bare Ru(0001) slab, TiI4 adsorbed on a full inhibitor layer of butanethiol (bound by BuSH → C4H9S* + ½ H2; 5.7 per nm²), 1.57 nm² periodic slab model by r²SCAN+rVV10 -> shortest I–H distance between the molecule and an inhibitor (I in the molecule, H in the inhibitor) 3.09 Å, height of the precursor Ti atom above the topmost heavy atom of the undisturbed layer 3.2 Å, Bader net charge of the adsorbate -0.36 e
clean (100)-oriented TiN surface, TiI4 adsorbed on a full inhibitor layer of aniline (bound by aniline → C6H6N* + ½ H2; 4.5 per nm²), less one molecule per cell,, 1.78 nm² periodic slab model by r²SCAN+rVV10 -> shortest I–H distance between the molecule and an inhibitor (I in the molecule, H in the inhibitor) 3.22 Å, height of the precursor Ti atom above the topmost heavy atom of the undisturbed layer 2.4 Å, Bader net charge of the adsorbate -0.27 e